1. Hf6 Pt1 Sn1 (space group #200), neutral hafnium-on-platinum antisite defect, 32-atom cell: SCAN+rVV10 electronic density of states near the Fermi level (within about 0.4 eV) 1.051 states/eV per atom
2. O8 Se1 Ti3 (space group #1), sulfur substituting for oxygen (site 3 of 8), 1 in 24: ωB97X theoretical widest band gap in the vicinity of the Fermi level 7.664 eV, theoretical energy gap between occupied and unoccupied states 7.664 eV
3. Hf2 N4 Ti1 Zr1(010) surface (space group #12), 7.9 Å film: GGA-PBEsol electronic density of states near the Fermi level (within about 0.2 eV) 0.561 states/eV per atom
4. Co1 Fe1 Pd2(100) surface (space group #139), 3.7 Å film: HSE (remark: doubtful: the result may have an error that comes from the set-up or the analysis) maximum spin magnetic moment on a single atom 3.501 μ_B
5. In1 S1 (space group #58), calcium substituting for indium, 1 in 16: r²SCAN+D3(BJ)-ATM (remark: doubtful: it relaxed to a cell whose proportions differ from the given one's by over 8%) ΔE_sub -1.4 eV
6. Co3 Ni3 Si4 (space group #25), gold substituting for nickel (next to 2 Co, 3 Ni and 6 Si), 1 in 12: HSE12s electronic density of states near the Fermi level (within about 0.4 eV) 0.230 states/eV per atom, spin polarization around the Fermi energy -2.08 %, total spin magnetic moment of the cell 20.54 μ_B, maximum spin magnetic moment on a single atom 2.045 μ_B
7. Al1 As1 B2 P2(100) surface (space group #5), 10.3 Å film: HSE12s+SOC valence band maximum below the vacuum level 5.3 eV
8. La3Bi2Te (space group P-3m1), neutral Te interstitial, 24-atom cell: r²SCAN electronic density of states near the Fermi level (within about 0.4 eV) 0.332 states/eV per atom
9. TaMoSe4 (space group Pm), sheet, 1 layer: DFT-LDA (remark: doubtful: it includes the strain energy of another functional's geometry) ΔH_f -0.7 eV/atom
10. Pd5 V1(010) surface (space group #65), 5.7 Å film: HSE (remark: doubtful: it includes the strain energy of another functional's geometry) surface formation energy 1.3 J m-2
11. CsKSSe (space group P3m1): SevenNet-0 (machine-learned potential) second-order elastic constant C44 8.25 GPa, isotropic Poisson ratio (VRH) 0.299, isotropic aggregate V_P 2.726 km s⁻¹, transverse sound velocity v_t of the polycrystalline aggregate 1.459 km s⁻¹, Debye temperature derived from elastic moduli 144.1 K
12. ordered Ta0.5Nb1.5O5 (space group #6): MACE-MPA-0 (machine-learned potential) ΔH_f -2.7 eV/atom
13. ordered Ta0.25Nb0.75N (space group #25): SevenNet-0 (machine-learned potential) ΔH_f -1.0 eV/atom
14. Ag6 Cu1 La4 Ni1 (space group #42): r²SCAN ρ_calc 7.758 g cm⁻³, mean nearest-neighbour distance 2.784 Å, a 7.549 Å, unit cell dimension b 9.452 Å, unit-cell parameter c 15.90 Å, mean interatomic distance between copper and its 3 nearest neighbouring atoms 2.628 Å
15. C3 Mo1 Y3 (space group #63), neutral yttrium-on-molybdenum antisite defect, 28-atom cell, from the pure elements: r²SCAN+rVV10 formation energy E_f 2.4 eV
16. Te4 Zr5 (space group #87), selenium substituting for tellurium, 1 in 12: r²SCAN+SOC electronic density of states near the Fermi level (within about 0.4 eV) 0.632 states/eV per atom
17. Co4 Ge4 Sn2 Y1(001) surface (space group #121), 4.2 Å film: HSE work function Φ 4.9 eV
18. N3 Ti2 Zr1 (space group #164), manganese substituting for titanium (site 1 of 2), 8.33% Mn: PBEsol+DMFT highest long-lived on-site d-electron moment in the paramagnetic (PM) phase 4.374 μ_B, largest equal-time local magnetic moment of any d shell 4.450 μ_B
19. B4 C2 Co1 Rh3 Y2 (space group #21): SevenNet-0 (machine-learned potential) volume 12 A^3/atom
20. Fe4 Hf1 Mo1 (space group #216), zirconium substituting for hafnium, 1 in 4: optB88-vdW electronic density of states near the Fermi level (within about 0.4 eV) 1.504 states/eV per atom, spin polarization around the Fermi energy 0.55 %, total spin magnetic moment of the cell 23.61 μ_B, maximum spin magnetic moment on a single atom 1.627 μ_B
21. Sc3Ag4Ge2 (space group P31m), neutral Ag-on-Sc antisite, 27-atom cell, from the pure elements: HSE (remark: doubtful: it includes the strain energy of another functional's geometry) formation energy E_f 2.5 eV
22. Ru1 Ta6 W5 (space group #71): r²SCAN ΔH_f -0.2 eV/atom
23. BaGa2Se4 (space group Cccm): r²SCAN m_e* 0.38 m_e
24. LaGa2Si2 (space group P-3m1): HSE theoretical bandgap energy 0.0 eV
25. Ga2 Mg1 N4 Sn1 (space group #121), lead substituting for tin, 1 in 4: SG4 theoretical widest band gap in the vicinity of the Fermi level 0.980 eV, theoretical energy gap between occupied and unoccupied states 0.980 eV
26. In2 Nb5 (space group #12): PET-OMAD-S (machine-learned potential) volume 19 A^3/atom
27. Ga1 Hf4 Sb2 Zr2 (space group #38): GGA-PBEsol ΔH_f -0.6 eV/atom
28. Al1 Ga1 P1 Sb1(010) surface (space group #8), 6.1 Å film: GGA-PBEsol surface formation energy 0.6 J m-2
29. TiNb2Ru4Al (space group R-3m), neutral Ru vacancy (next to 3 Al, 4 Nb and 1 Ti), 32-atom cell: HSE electronic density of states near the Fermi level (within about 0.4 eV) 0.217 states/eV per atom
30. C3 Hf2 Ta2 (space group #12): rev-vdW-DF2 theoretical bandgap energy 0.0 eV
31. SbH4I (space group P4/nmm): vdW-DF3-opt1 ΔH_f 0.1 eV/atom
32. Co6Al5Ge (space group Cmmm), (010) surface, 6.0 Å film: GGA-PBEsol net magnetization 0.0 μB/atom